Calculated properties

Q: What does DFT-LDA give for Cd4Zn2Se3STe2 (#5) (remark: doubtful: it includes the strain energy of another functional's geometry)?
A: The enthalpy of mixing ΔH_mix from the I-4m2 end members Cd2ZnS2Te and Cd2ZnSe2Te is 1.405 meV/atom.